Calculations on a carbon monovacancy next to silicon-site titanium in 4H-carborundum (#186) (4H polytype, charge +1, spin 1/2, on the hexagonal site of C and the quasi-cubic site of Si, about Cs symmetry, nucleus: Si with 3 C at 1.86 to 1.87 Å, 2.82 Å from the atom with the most spin) with HSE06 yield a net spin on the atom (in its Voronoi cell) of 0.171 electrons, a net s spin on the atom (in its PAW sphere) of 0.009 electrons, a net p spin on the atom (in its PAW sphere) of 0.061 electrons and a net d spin on the atom (in its PAW sphere) of 0.006 electrons.
Calculations on silicon-site phosphorus next to silicon-site phosphorus in beta-trisilicon tetranitride (charge -1, spin 1/2, about C1 symmetry, nucleus: P with 4 N at 1.54 to 1.70 Å, part of the defect, 4.57 Å from the atom with the most spin) with PBEsol on HSE06 geometries (remark: this charge is never the stable one) yield a net spin on the atom (in its Voronoi cell) of 0.000 electrons.
With PBEsol on HSE06 geometries, we obtain for an iron interstitial defect next to indium at a substitutional site in elemental silicon (charge +1, spin 2, about Cs symmetry, nucleus: Si with 4 Si at 2.36 Å, 5.93 Å from the atom with the most spin, mean of 2 alike) (remark: another electronic state than HSE06's; not a gapped ground state in this method) a net spin on the atom (in its Voronoi cell) of 0.025 electrons.
With DD-PBE0 on HSE06 geometries, we obtain for a copper interstitial defect next to oxygen-site carbon in alpha-quartz silicon dioxide (#154) (charge 0, spin 1/2, about C1 symmetry, nucleus: Cu with 1 C at 1.82 Å and 1 O at 1.94 Å, part of the defect, 1.82 Å from the atom with the most spin) a net spin on the atom (in its Voronoi cell) of 0.096 electrons.
Calculations on an iron interstitial defect in monoclinic hafnium dioxide (charge +2, spin 2, about Ci symmetry, nucleus: O with 4 Hf at 2.17 to 2.28 Å, 2.57 Å from the atom with the most spin, mean of 2 alike) with r2SCAN on HSE06 geometries yield a net spin on the atom (in its Voronoi cell) of 0.028 electrons.
Calculations on an oxygen interstitial in A-type lanthanum(III) oxide (charge -1, spin 1/2, about C2h symmetry, nucleus: La with 7 O at 2.27 to 2.80 Å, 4.89 Å from the atom with the most spin, mean of 4 alike) with DD-PBE0 on HSE06 geometries (remark: this charge is never the stable one) yield a net spin on the atom (in its Voronoi cell) of 0.000 electrons.
Calculations on gallium-site rhenium in indium gallium zinc oxide (#10) (Ga and Zn ordered in rows, charge +3, spin 1/2, about Cs symmetry, nucleus: Re with 5 O at 1.79 to 2.08 Å, part of the defect and with the most spin) with r2SCAN on HSE06 geometries yield a net spin on the atom (in its Voronoi cell) of 0.663 electrons.
With HSE06, we obtain for a silicon monovacancy next to an oxygen monovacancy in hafnium orthosilicate (#141) (charge -1, spin 1/2, about C1 symmetry, nucleus: Hf with 8 O at 1.99 to 2.41 Å, 2.13 Å from the atom with the most spin) (remark: this charge is never the stable one) a net spin on the atom (in its Voronoi cell) of -0.006 electrons and a net d spin on the atom (in its PAW sphere) of -0.007 electrons.
With HSE06, we obtain for interstitial N in α-Al2O3 (R-3c) (charge +1, spin 1, about C1 symmetry, nucleus: Al with 5 O at 1.78 to 2.00 Å and 1 N at 1.90 Å, 1.9 Å from the atom with the most spin) (remark: a lower, rearranged state exists; the ground state is unsure) a net spin on the atom (in its Voronoi cell) of 0.032 electrons, a net s spin on the atom (in its PAW sphere) of 0.006 electrons, a net p spin on the atom (in its PAW sphere) of 0.014 electrons and a net d spin on the atom (in its PAW sphere) of 0.012 electrons.
With HSE06, we obtain for a vacancy of Ge next to interstitial F in zinc-blende SiGe (F-43m) (an ordered alloy, charge -1, spin 1, about Cs symmetry, nucleus: Si with 4 Ge at 2.39 to 2.40 Å, 2.39 Å from the atom with the most spin, mean of 2 alike) a net spin on the atom (in its Voronoi cell) of 0.038 electrons, a net s spin on the atom (in its PAW sphere) of 0.001 electrons, a net p spin on the atom (in its PAW sphere) of 0.007 electrons and a net d spin on the atom (in its PAW sphere) of 0.003 electrons.
With r2SCAN on HSE06 geometries, we obtain for a monovacancy in germanium (at the measured lattice, charge -1, spin 1/2, about Cs symmetry, nucleus: Ge with 3 Ge at 2.51 to 2.53 Å, 3.35 Å from the atom with the most spin) (remark: probably depends on the cell's size; sensitive to the k-mesh) a net spin on the atom (in its Voronoi cell) of 0.009 electrons.
Calculations on an oxygen interstitial next to an oxygen interstitial in ordered Hf0.5Zr0.5O2 (#7) (polar orthorhombic phase, Hf and Zr in alternate (001) planes, charge -1, spin 1/2, about C1 symmetry, nucleus: Hf with 7 O at 2.06 to 2.24 Å, 2.06 Å from the atom with the most spin) with PBEsol on HSE06 geometries (remark: this charge is never the stable one) yield a net spin on the atom (in its Voronoi cell) of -0.006 electrons.
Calculations on a silicon monovacancy next to antisite oxygen on the nitrogen sublattice in sinoite (disilicon dinitride oxide) (charge -2, spin 1/2, about C1 symmetry, nucleus: Si with 2 O at 1.65 to 1.67 Å and 2 N at 1.66 to 1.75 Å, part of the defect, 1.66 Å from the atom with the most spin) with r2SCAN on HSE06 geometries yield a net spin on the atom (in its Voronoi cell) of 0.007 electrons.
Calculations on a hydrogen interstitial defect next to a monovacancy in carbon (#227) (charge -2, spin 1/2, about Cs symmetry, nucleus: C with 4 C at 1.54 to 1.56 Å, 2.45 Å from the atom with the most spin, mean of 2 alike) with r2SCAN on HSE06 geometries yield a net spin on the atom (in its Voronoi cell) of 0.026 electrons.